DFT results

formula & space group & method & saturation magnetic polarisation Js [T] & spin polarization at the Fermi level [%] \\
\hline
AuMnZr2 & P4/mmm, tetragonal & r2SCAN & 0.29 & 14 \\